Simulation summary

(11-20)-oriented rhombohedral TlO3Cl surface (space group R3m), film 8.9 angstroms in thickness
functional: HSEsol
remark: doubtful: it includes the strain energy of another functional's geometry
surface energy: 0.13 J/m²

(110)-oriented tetragonal Zn4PtY5 surface (space group P4/mmm), film 7.5 angstroms in thickness
functional: PBEsol
work function: 3.56 eV

inverse Heusler AlCoFe2
functional: optB88-vdW
density of states within about 0.2 eV of the Fermi level: 0.769 states/eV per atom
mean Fermi velocity: 2.258 10⁵ m/s
spin polarisation near the Fermi level: -26.44 %
largest spin moment on one atom: 2.486 μB

tetragonal ZrO2 (space group P4_2/nmc)
functional: r2SCAN
lattice constant a: 3.601 Å
lattice constant c: 5.228 Å
expt.: a = 5.11 Å (tetragonal, face-centred fluorite-type cell)

Cd3InAlO6 (space group R3m), neutral O vacancy (site 6 of 6), 33-atom cell, from the pure elements
functional: HSE06
remark: doubtful: it includes the strain energy of another functional's geometry
defect formation energy: 3.58 eV

tetragonal In3AgSb2Te2 (space group P-4m2), aluminum incorporated on the indium sublattice (next to 2 Sb and 2 Te), substituted fraction x = 1/12
functional: r²SCAN+SOC
substitution energy: -0.05 eV

(11-20)-oriented rhombohedral HCoO2 surface (space group R-3m), film 11.4 angstroms in thickness
functional: r2SCAN
surface energy: 1.79 J/m²

(110)-oriented cubic PdIrLa2 surface (space group Fm-3m), film 7.6 angstroms in thickness
functional: r2SCAN
work function: 2.95 eV

TaOsSb (space group F-43m)
functional: OFR2
mean electron mass: 0.32 electron masses

CaMgGe (space group Pnma), P substituting for Ge, 1 in 8
functional: PET-OMat-S (machine-learned potential)
substitution energy: -0.66 eV

IrCo (space group P-3m1), (10-10) surface, 6.9 Å film
functional: HISS
remark: doubtful
work function: 4.97 eV

Mg2Au4AgAl (space group R-3m), (11-20) surface, 4.5 Å film
functional: HSEsol
calculated band gap: 0.00 eV

HfNbN2 (space group Pbcm)
functional: MACE-MPA-0 (machine-learned potential)
bulk modulus: 311 GPa

(100)-oriented tetragonal Cs4TeHI surface (space group I4mm), film 5.6 angstroms in thickness
functional: HSEsol
calculated band gap: 2.57 eV

Fe3RhPd2 (space group Cmmm)
functional: MACE-MPA-0 (machine-learned potential)
shear modulus (Hill average): 68.67 GPa
Young's modulus (Hill average): 181.4 GPa
Poisson's ratio (Hill average): 0.321
longitudinal speed of sound in a polycrystal: 5.199 km/s
transverse speed of sound in a polycrystal: 2.671 km/s
elastic Debye temperature: 370.4 K

tetragonal ZnAg4Pd5 (space group P4/mmm)
functional: HSE12
calculated band gap: 0.00 eV

trigonal AlGa7Se7S (space group P3m1), mercury incorporated on the gallium sublattice (site 4 of 7), substituted fraction x = 1/21
functional: LDA
calculated widest gap near the Fermi level: 0.576 eV
calculated gap between filled and empty levels: 0.000 eV

monoclinic La3NTe3 (space group C2/m), phosphorus incorporated on the tellurium sublattice (next to 5 La and 1 Te), dopant: P, 5.56%
functional: PBEsol
net spin moment of the cell: 1 μB
largest spin moment on one atom: 0.318 μB

K3DyV2O8 (space group P-3m1)
functional: PBEsol
remark: not the ground state
largest spin moment on one atom: 4.842 μB

orthorhombic IrRuMo4WTa (space group Pmm2)
functional: TPSS
remark: doubtful: it includes the strain energy of another functional's geometry
energy of formation: -0.06 eV per atom

GdOs2Si2 (space group I4/mmm), (100) surface, 8.3 Å film
functional: PBEsol
mean distance to the nearest neighbour: 2.508 Å
distance between the film's outermost nuclei: 6.327 Å
shortest distance between two atoms: 2.344 Å

tetragonal Zn5AgPt4 (space group P4/mmm), neutral missing silver atom, cell size N_atoms = 40
functional: r2SCAN
density of states within about 0.4 eV of the Fermi level: 0.227 states/eV per atom

rhombohedral Ga4Ni3Sr3 (space group R3m)
functional: PET-OMat-S (machine-learned potential)
shear modulus (Hill average): 24.42 GPa
Young's modulus (Hill average): 63.99 GPa
elastic constant C11: 93.03 GPa
elastic constant C12: 41.90 GPa
elastic constant C13: 40.63 GPa
elastic constant C33: 75.66 GPa

rhombohedral ZnGaInO4 (space group R3m), cadmium incorporated on the indium sublattice, substituted fraction x = 1/4
functional: r²SCAN+rVV10
substitution energy: 3.16 eV